compound, symmetry, system, functional, remark, result
added Ru atom in a-Zn₂SiO₄, -, "charge 0, mean over cells", r2SCAN+rVV10 on r2SCAN geometries, "not checked against measurements; a learned potential made the glass; charge or spin leaves the guest in some cells; an electronic state is unsure; may be too low, as a lower state was found", Em for migration 10 Å away from the lowest-energy site 2.73 eV
aqueous reaction HOOCCOOH + Zn(OH)(OIn(OH)2(H2O))(H2O)2 → In(OH)2(OC(O)(C(O)(OH)))(H2O) + Zn(OH)2(H2O)2, -, "undissociated molecules at 1 mol/L in pure water, no explicit solvent", PBE0-D3(BJ)/SMD//B3LYP-D4, checked against only a few measurements, ΔG at 25 °C 20.3 kJ mol⁻¹
fcc elemental barium, -, r2SCAN structure, r2SCAN + SOC + Boltzmann transport with a constant mean free path, the same calculation in r2SCAN missed its lab check; the lattice has imaginary phonons at 295 K in one or more functionals, Hall carrier density at 295 K from the absolute value of the average Hall coefficient 0.221 ×10²² cm⁻³; μH/λ at 295 K (mean free path λ in nm) 7.01 cm²/Vs
Si (elemental silicon), -, "Ga_Si, charge -1, no free-carrier scattering, 1e20 defects/cm³", r2SCAN + T-matrix and Boltzmann transport, this method missed its lab check on dopants that give free carriers, "LTC at 300 K with the defect modelled solely by its mass difference ΔM 107 W m⁻¹ K⁻¹; κL (300 K, defect IFC perturbation only) 146 W m⁻¹ K⁻¹"
SiC (carborundum), P6₃mc, "4H polytype, in uniaxial strain normal to (11-20), lateral lattice held", HSE06 on r2SCAN geometries, on a coarse k-mesh that may miss the band edges, band gap at the r2SCAN maximum stress 0.70 eV
[Sn(C₂H₃O₂)(OH)₅]²⁻ dianion in the aqueous phase, -, "octahedral, singlet, ligand bound by 1 carboxyl O; ligand, in any protonation state: acetate", ωB97M-V/SMD//B3LYP-D4 with 12 explicit outer waters, -, combined IAO charge of all outer-sphere H2O molecules -0.74 e
InGaZnO4, P2/m, "N on O's site, Ga and Zn ordered in rows, charge -1, Cs symmetry, local vibrational mode: the highest of 2", HSE06 at r2SCAN's lattice, "its lab check passed, but had no case like this", harmonic frequency ω 765 cm^-1
cleavage of one H atom from adsorbed CH₂CHC to form CHCHC* and H* on the Sc/Si termination of ScSi(010) (axes chosen so that c < a < b), -, -, harmonic transition-state theory on optB88-vdW//rev-vdW-DF2, the same calculation in rev-vdW-DF2 missed its lab check on barriers, "decadic logarithm of the forward rate coefficient in s⁻¹ at 200 °C 4.7; decadic logarithm of the forward rate coefficient in s⁻¹ at 300 °C 6.1; decadic logarithm of the forward rate coefficient in s⁻¹ at 400 °C 7.0; 300 °C reverse rate constant per site at unit coverages, log10(k/s⁻¹) 3.1"
dissociation of adsorbed Al(CH₃)₂Cl into adsorbed Al(CH₃)Cl and CH₃ on the Al-terminated RuAl(100) surface, -, -, harmonic transition-state theory on rev-vdW-DF2, this method missed its lab check on barriers, "decadic logarithm of the forward rate coefficient in s⁻¹ at 200 °C 3.9; decadic logarithm of the forward rate coefficient in s⁻¹ at 300 °C 5.6; decadic logarithm of the forward rate coefficient in s⁻¹ at 400 °C 6.7; 300 °C reverse rate constant per site at unit coverages, log10(k/s⁻¹) 7.7; reactive sticking coefficient at 300 °C (log10) 0.0"
Ge (germanium), -, "Cu_Ge, in its lowest form at each charge", HSE06, the spin is unsure; a charge isn't stable at this strain, "ΔEf at -2% biaxial strain in the (001) plane, lowest-energy defect orientation, q = 0 -65 meV; ΔEf at +2% biaxial strain in the (001) plane, lowest-energy defect orientation, q = 0 -8 meV"
the aqueous equilibrium [Sn(OH)4(H2O)2] + Cl⁻ + H⁺ ⇌ [SnCl(OH)3(H2O)2] + H2O, -, -, LC-ωPBE-D3(BJ)/SMD//B3LYP-D4 with no outer waters and a literature proton hydration energy, "not checked against measurements, and ωB97M-V/SMD's mean absolute error on binding constants is 8.1 log units", common logarithm of the reaction equilibrium constant at 25 °C 12.9
an extra Cu atom in amorphous Zr2Al2O7, -, mean over cells' lowest sites, r²SCAN, not checked against measurements; a learned potential made the glass, charge-state transition level (2+/+) referenced to the VBM 1.75 eV
"substrate-free Hf₀.₅Zr₀.₅O₂ film 6 cation layers thick, cut parallel to the (010) plane of the monoclinic P21/c crystal", -, "Hf and Zr in alternate planes, at +1.5% biaxial strain, bare", HSE06 on r2SCAN+rVV10 geometries, not checked against measurements; the k-mesh can miss a band edge, ionization energy averaged over both surfaces 8.86 eV; electron affinity averaged over both surfaces 3.71 eV; calculated Eg (counting any surface states) 5.15 eV
an N vacancy near the interface of pseudomorphic Al0.25Ga0.75N on GaN(0001), -, "1.0 Å into the Al0.25Ga0.75N from interface 1, the Ga face, (0001), of GaN against Al0.25Ga0.75N, total charge +2, reaction: H in the N vacancy → the vacancy + H on a nearby anion", r²SCAN, one path at one site in one model; not checked against measurements, forward energy barrier 2.29 eV
bixbyite diindium trioxide, Ia3̄, "(V_O–Hᵢ) defect complex, net spin 1 μB at charge +2 and 0 μB at charge +1, in a metastable form at charge +1", r²SCAN, "one charge is never the lowest (negative U); the pair isn't bound at some charges; such barriers missed their lab check, and real ones can be far lower", "ΔEb for electron capture, q = +2 (classical, from potential energy curves along the configuration coordinate) 0.05 eV"
gaseous Al(CH2)(CH3)Cl, -, -, ωB97M-V//ωB97X-D3(BJ), -, spin multiplicity of the ground state 2